First-principles data

monoclinic Na₂UB₂O₇ in C2/c, #15
functional: HSE
calculated energy gap: 4.06 eV

monoclinic Tl₃PbCu₂F₉ in C2, #5
functional: r²SCAN+U
mean atoms-in-molecules (AIM) charge on Tl: 0.88 e
mean atoms-in-molecules (AIM) charge on Pb: 1.58 e
mean atoms-in-molecules (AIM) charge on Cu: 1.42 e
mean atoms-in-molecules (AIM) charge on F: -0.78 e

tetragonal La₅Ru₂Ge in I4/mcm, #140
functional: r²SCAN
imaginary dielectric function ε2 (interband only) at 3 eV: 17
imaginary dielectric function ε2 (interband only) at 5 eV: 6.2

trigonal Hg₃ZrS₂F₆ in P-3m1, #164
functional: r²SCAN shifted to the HSE06 gap
static refractive index n(0): 1.91
optical permittivity ε_opt: 3.66
RI at 589 nm: 1.96
birefringence in the long-wavelength limit: 0.132
birefringence at 589 nm: 0.147
Abbe number: 27

(H3O)UO2(HSeO3)(SeO4) in P21/c
functional: r²SCAN+rVV10
b-axis hole mass mh,b: 8.2 m_e
effective hole mass along a direction tilted 17° from the normal to the b–c plane: 11 m_e
valence-band hole effective mass at an angle of 17° to c: 34 m_e

tetragonal Cs₄ReO₅ in I4, #79
functional: r²SCAN+rVV10
formation energy per atom: -1.80 eV atom⁻¹

rhombohedral KCu₄As₂ in R-3m, #166
functional: r²SCAN
bulk modulus: 61 GPa

Rb3LaSm2Te6 in C2/m
functional: HSE
remark: 4f levels left out
calculated lowest direct bandgap: 2.54 eV

MoSb in P4/nmm
functional: r²SCAN+rVV10
C_abs/V of a small sphere in water (400–700 nm): 8.2 μm²/μm³
C_abs/V of a small sphere in water (700–1350 nm): 2.5 μm²/μm³

K3CePu2S6 in C2/m
functional: r²SCAN+rVV10 shifted to the HSE06 gap
static refractive index n(0): 2.10
optical permittivity ε_opt: 4.39
RI at 589 nm: 2.19
birefringence in the long-wavelength limit: 0.197
birefringence at 589 nm: 0.268
direct absorption onset at α = 1 μm⁻¹: 2.53 eV

trigonal NiRuTeO₆ in P-31c, #163
functional: r²SCAN
average spin moment ms per Ni site including the moments it induces: 1.89 μB
average spin moment ms per Ru site including the moments it induces: 1.89 μB

orthorhombic Cs₃NaRe₆(CN)₆S₈ in Pmna, #53
functional: r²SCAN
effective electron mass in the b direction: 8.3 m_e
electron effective mass me* along the c direction: 13 m_e
me* along a: 21 m_e